HSE06 (partly with r2SCAN force constants) + T-matrix and Boltzmann transport gives Au on Ga's site in β-Ga2O3 (C2/m) (octahedral Ga site, neutral, 1e20 defects/cm³, averaged over directions) (remark: the same calculation in r2SCAN missed its lab check) a κ_ph at room temperature for a 20 nm phonon-boundary scattering length of 4.93 W/m-K, a κ_ph at room temperature for a 100 nm phonon-boundary scattering length of 7.46 W/m-K and a κ_ph at room temperature for a 1000 nm phonon-boundary scattering length of 10.9 W/m-K.
HSE06 (partly with r2SCAN force constants) + T-matrix and Boltzmann transport predicts that a chlorine atom occupying a carbon lattice site in zinc-blende carborundum (charge +2, 1 unpaired electron, no free-carrier scattering) (remark: the same calculation in r2SCAN missed its lab check on dopants that give free carriers; the defect's scattering is probably a little low; leaves out scattering by the defect's spin or reorientation; may not be converged in the phonon mesh; from a small supercell, whose images affect the defect strongly) has a lattice heat conductivity for 1 × 10¹⁷ defects per cubic centimetre at room temperature of 539 W/m-K, a lattice thermal conductivity at room temperature for a defect concentration of 1 × 10¹⁸ cm⁻³ of 524 W/m-K, a 300 K lattice thermal conductivity at a defect density of 1E19 cm-3 of 432 W/m-K, a κ_L at room temperature with 1 × 10²⁰ defects/cm³ of 252 W/m-K and a phonon thermal conductivity at room temperature and a defect density of 1 × 10²¹ cm⁻³ of 117 W/m-K.
HSE06 (partly with r2SCAN force constants) + T-matrix and Boltzmann transport predicts that a cerium atom occupying a zinc lattice site in rhombohedral ZnInGaO4 (IGZO) (R3m, No. 160) (ordered model, charge +2, no free-carrier scattering, averaged over directions) (remark: the same calculation in r2SCAN missed its lab check on dopants that give free carriers; the defect's scattering is probably a little low; the real, disordered material conducts heat much less well) has a lattice heat conductivity for 1 × 10¹⁷ defects per cubic centimetre at room temperature of 24.6 W/m-K, a lattice thermal conductivity at room temperature for a defect concentration of 1 × 10¹⁸ cm⁻³ of 24.3 W/m-K, a 300 K lattice thermal conductivity at a defect density of 1E19 cm-3 of 22.0 W/m-K, a κ_L at room temperature with 1 × 10²⁰ defects/cm³ of 15.1 W/m-K and a phonon thermal conductivity at room temperature and a defect density of 1 × 10²¹ cm⁻³ of 6.91 W/m-K.
r2SCAN + T-matrix and Boltzmann transport predicts that a platinum interstitial defect in wurtzite aluminium nitride (neutral, averaged over directions) (remark: this method missed its lab check) has a lattice heat conductivity for 1 × 10¹⁷ defects per cubic centimetre at room temperature of 338 W/m-K, a lattice thermal conductivity at room temperature for a defect concentration of 1 × 10¹⁸ cm⁻³ of 309 W/m-K, a 300 K lattice thermal conductivity at a defect density of 1E19 cm-3 of 214 W/m-K and a κ_L at room temperature with 1 × 10²⁰ defects/cm³ of 75.5 W/m-K.
r2SCAN + T-matrix and Boltzmann transport predicts that a hydrogen interstitial defect in zinc-blende gallium(III) antimonide (F-43m, No. 216) (charge -1, no free-carrier scattering, 1e20 defects/cm³) (remark: this method missed its lab check on dopants that give free carriers; the defect's scattering is probably a little low) has a κ_ph at room temperature for a 20 nm phonon-boundary scattering length of 3.51 W/m-K, a κ_ph at room temperature for a 100 nm phonon-boundary scattering length of 6.67 W/m-K and a κ_ph at room temperature for a 1000 nm phonon-boundary scattering length of 12.0 W/m-K.
r2SCAN + T-matrix and Boltzmann transport gives a phosphorus atom occupying a beryllium lattice site in wurtzite beryllium monoxide (P6_3mc, No. 186) (charge +1, no free-carrier scattering, averaged over directions) (remark: this method missed its lab check on dopants that give free carriers; the defect's scattering is probably a little low) a lattice heat conductivity for 1 × 10¹⁷ defects per cubic centimetre at room temperature of 352 W/m-K, a lattice thermal conductivity at room temperature for a defect concentration of 1 × 10¹⁸ cm⁻³ of 343 W/m-K, a 300 K lattice thermal conductivity at a defect density of 1E19 cm-3 of 281 W/m-K, a κ_L at room temperature with 1 × 10²⁰ defects/cm³ of 114 W/m-K and a phonon thermal conductivity at room temperature and a defect density of 1 × 10²¹ cm⁻³ of 24.8 W/m-K.
HSE06 (partly with r2SCAN force constants) + T-matrix and Boltzmann transport predicts that an iron interstitial defect in B4 zinc monoxide (charge +3, 5 unpaired electrons, no free-carrier scattering, 1e20 defects/cm³, averaged over directions) (remark: the same calculation in r2SCAN missed its lab check on dopants that give free carriers; the defect's scattering is probably a little low; leaves out scattering by the defect's spin or reorientation) has a κ_lat at room temperature with defect-induced IFC changes alone (defect mass set to zero) of 22.2 W/m-K.
PBEsol (partly with r2SCAN force constants) + T-matrix and Boltzmann transport gives interstitial C in α-Al2O3 (R-3c) (charge -2, no free-carrier scattering, 1e20 defects/cm³) (remark: the same calculation in r2SCAN missed its lab check on dopants that give free carriers; the defect's scattering is probably a little low) an in-plane (⊥ c) lattice thermal conductivity at room temperature of 25.5 W/m-K and a κ_L ∥ c at room temperature of 25.8 W/m-K.
HSE06 (partly with r2SCAN force constants) + T-matrix and Boltzmann transport predicts that interstitial Na in β-Si3N4 (P63/m) (charge +1, no free-carrier scattering, 1e20 defects/cm³) (remark: the same calculation in r2SCAN missed its lab check on dopants that give free carriers; the defect's scattering is probably a little low; this method makes the pure crystal's conductivity far too high; rough, as an atom is too loosely held to be harmonic) has an in-plane (⊥ c) lattice thermal conductivity at room temperature of 105 W/m-K and a κ_L ∥ c at room temperature of 242 W/m-K.
PBEsol (partly with r2SCAN force constants) + T-matrix and Boltzmann transport gives a lanthanum atom occupying a tin lattice site in rutile tin(IV) oxide (charge -1, no free-carrier scattering, averaged over directions) (remark: the same calculation in r2SCAN missed its lab check on dopants that give free carriers; the defect's scattering is probably a little low) a lattice heat conductivity for 1 × 10¹⁷ defects per cubic centimetre at room temperature of 38.3 W/m-K, a lattice thermal conductivity at room temperature for a defect concentration of 1 × 10¹⁸ cm⁻³ of 38.1 W/m-K, a 300 K lattice thermal conductivity at a defect density of 1E19 cm-3 of 36.0 W/m-K, a κ_L at room temperature with 1 × 10²⁰ defects/cm³ of 25.7 W/m-K and a phonon thermal conductivity at room temperature and a defect density of 1 × 10²¹ cm⁻³ of 10.3 W/m-K.
HSE06 (partly with r2SCAN force constants) + T-matrix and Boltzmann transport predicts that a vanadium atom occupying an indium lattice site in zinc-blende indium monoarsenide (F-43m, No. 216) (neutral, 2 unpaired electrons, 1e20 defects/cm³) (remark: the same calculation in r2SCAN missed its lab check; leaves out scattering by the defect's spin or reorientation) has a κ_ph at room temperature for a 20 nm phonon-boundary scattering length of 3.03 W/m-K, a κ_ph at room temperature for a 100 nm phonon-boundary scattering length of 6.49 W/m-K and a κ_ph at room temperature for a 1000 nm phonon-boundary scattering length of 13.2 W/m-K.
HSE06 (partly with r2SCAN force constants) + T-matrix and Boltzmann transport gives a tantalum atom occupying a gallium lattice site in ZB gallium monoarsenide (charge +1, 1 unpaired electron, no free-carrier scattering) (remark: the same calculation in r2SCAN missed its lab check on dopants that give free carriers; the defect's scattering is probably a little low; leaves out scattering by the defect's spin or reorientation; from a small supercell, whose images affect the defect strongly; rough, as its distortion may be an artifact of one k-point; the force constants are rough) a lattice heat conductivity for 1 × 10¹⁷ defects per cubic centimetre at room temperature of 46.1 W/m-K, a lattice thermal conductivity at room temperature for a defect concentration of 1 × 10¹⁸ cm⁻³ of 45.0 W/m-K, a 300 K lattice thermal conductivity at a defect density of 1E19 cm-3 of 38.5 W/m-K, a κ_L at room temperature with 1 × 10²⁰ defects/cm³ of 22.4 W/m-K and a phonon thermal conductivity at room temperature and a defect density of 1 × 10²¹ cm⁻³ of 8.24 W/m-K.
r2SCAN + T-matrix and Boltzmann transport gives a lanthanum atom occupying an indium lattice site in wurtzite indium mononitride (P6_3mc, No. 186) (neutral, 1e20 defects/cm³) (remark: this method missed its lab check) an in-plane (⊥ c) lattice thermal conductivity at room temperature of 67.0 W/m-K and a κ_L ∥ c at room temperature of 68.6 W/m-K.
PBEsol (partly with r2SCAN force constants) + T-matrix and Boltzmann transport predicts that a hydrogen atom occupying a nitrogen lattice site in cubic BN (boron nitride) (F-43m, No. 216) (neutral, H relaxed off the site, 1e20 defects/cm³) (remark: the same calculation in r2SCAN missed its lab check; from a small supercell, whose images affect the defect strongly; rough, as a distortion around the defect is nearly unstable) has a lattice thermal conductivity κ_L at room temperature in the mass-only approximation for defect scattering of 754 W/m-K and a lattice thermal conductivity at room temperature with defect scattering from force-constant changes only of 293 W/m-K.
r2SCAN + T-matrix and Boltzmann transport gives a nickel atom occupying a gallium lattice site in hexagonal gallium mononitride (charge -1, 2 unpaired electrons, no free-carrier scattering, 1e20 defects/cm³, averaged over directions) (remark: this method missed its lab check on dopants that give free carriers; the defect's scattering is probably a little low; leaves out scattering by the defect's spin or reorientation) a κ_ph at room temperature for a 20 nm phonon-boundary scattering length of 17.9 W/m-K, a κ_ph at room temperature for a 100 nm phonon-boundary scattering length of 42.2 W/m-K and a κ_ph at room temperature for a 1000 nm phonon-boundary scattering length of 80.4 W/m-K.
r2SCAN + T-matrix and Boltzmann transport predicts that a cadmium atom occupying a silicon lattice site in zinc-blende Ge0.5Si0.5 (ordered model, charge -2, no free-carrier scattering, 1e20 defects/cm³) (remark: this method missed its lab check on dopants that give free carriers; the real, disordered material conducts heat much less well) has a lattice thermal conductivity κ_L at room temperature in the mass-only approximation for defect scattering of 61.0 W/m-K and a lattice thermal conductivity at room temperature with defect scattering from force-constant changes only of 57.3 W/m-K.
r2SCAN + T-matrix and Boltzmann transport predicts that a strontium substitutional in diamond cubic elemental silicon (Fd-3m, No. 227) (charge +1, 1 unpaired electron, Sr relaxed off the site, no free-carrier scattering, 1e20 defects/cm³) (remark: this method missed its lab check on dopants that give free carriers; leaves out scattering by the defect's spin or reorientation; rough, as its spin state depends on the k-points; rough, as an atom is too loosely held to be harmonic) has a κ_ph at room temperature for a 20 nm phonon-boundary scattering length of 11.4 W/m-K, a κ_ph at room temperature for a 100 nm phonon-boundary scattering length of 19.0 W/m-K and a κ_ph at room temperature for a 1000 nm phonon-boundary scattering length of 25.7 W/m-K.
HSE06 (partly with r2SCAN force constants) + T-matrix and Boltzmann transport predicts that F on Se's site in zinc-blende ZnSe (F-43m) (charge +1, F relaxed off the site, no free-carrier scattering, 1e20 defects/cm³) (remark: the same calculation in r2SCAN missed its lab check on dopants that give free carriers) has a lattice thermal conductivity κ_L at room temperature in the mass-only approximation for defect scattering of 16.2 W/m-K.
HSE06 (partly with r2SCAN force constants) + T-matrix and Boltzmann transport predicts that a phosphorus atom occupying an oxygen lattice site in bixbyite diindium trioxide (charge +3, P relaxed off the site, like an interstitial beside a vacancy, no free-carrier scattering) (remark: the same calculation in r2SCAN missed its lab check on dopants that give free carriers; the defect's scattering is probably a little low; rough, as it's largely extrapolated to long waves) has a phonon thermal conductivity at room temperature and a defect density of 1 × 10²¹ cm⁻³ of 3.70 W/m-K.
r2SCAN + T-matrix and Boltzmann transport predicts that Cl on As's site in cubic BAs (F-43m) (charge +2, no free-carrier scattering) (remark: this method missed its lab check on dopants that give free carriers; rough, as an atom is too loosely held to be harmonic) has a lattice heat conductivity for 1 × 10¹⁷ defects per cubic centimetre at room temperature of 1420 W/m-K, a lattice thermal conductivity at room temperature for a defect concentration of 1 × 10¹⁸ cm⁻³ of 1190 W/m-K, a 300 K lattice thermal conductivity at a defect density of 1E19 cm-3 of 485 W/m-K and a κ_L at room temperature with 1 × 10²⁰ defects/cm³ of 86.3 W/m-K.
PBEsol (partly with r2SCAN force constants) + T-matrix and Boltzmann transport predicts that a hydrogen interstitial defect in cubic AlSb (aluminium antimonide) (F-43m, No. 216) (charge +1, no free-carrier scattering) (remark: the same calculation in r2SCAN missed its lab check on dopants that give free carriers; the defect's scattering is probably a little low; rough, as an atom is too loosely held to be harmonic) has a lattice heat conductivity for 1 × 10¹⁷ defects per cubic centimetre at room temperature of 40.7 W/m-K, a lattice thermal conductivity at room temperature for a defect concentration of 1 × 10¹⁸ cm⁻³ of 40.2 W/m-K, a 300 K lattice thermal conductivity at a defect density of 1E19 cm-3 of 36.5 W/m-K, a κ_L at room temperature with 1 × 10²⁰ defects/cm³ of 23.9 W/m-K and a phonon thermal conductivity at room temperature and a defect density of 1 × 10²¹ cm⁻³ of 10.1 W/m-K.
r2SCAN + T-matrix and Boltzmann transport gives a sodium atom occupying a boron lattice site in zinc-blende boron monophosphide (F-43m, No. 216) (charge +1, 1 unpaired electron, Na relaxed off the site, no free-carrier scattering, 1e20 defects/cm³) (remark: this method missed its lab check on dopants that give free carriers; leaves out scattering by the defect's spin or reorientation; rough, as its spin state depends on the k-points; rough, as an atom is too loosely held to be harmonic; its structure depends on the supercell's size) a κ_ph at room temperature for a 20 nm phonon-boundary scattering length of 25.0 W/m-K, a κ_ph at room temperature for a 100 nm phonon-boundary scattering length of 52.4 W/m-K and a κ_ph at room temperature for a 1000 nm phonon-boundary scattering length of 84.9 W/m-K.
PBEsol (partly with r2SCAN force constants) + T-matrix and Boltzmann transport gives an argon interstitial defect in diamond (carbon) (neutral, 1e20 defects/cm³) (remark: the same calculation in r2SCAN missed its lab check; from a small supercell, whose images affect the defect strongly) a κ_lat at room temperature with defect-induced IFC changes alone (defect mass set to zero) of 907 W/m-K.